Simulation summary

1. Ca2Ni9Sr (R-3m): r2SCAN bulk elastic modulus 111 GPa
2. cubic Laves phase CaNi2: r2SCAN bulk elastic modulus 100 GPa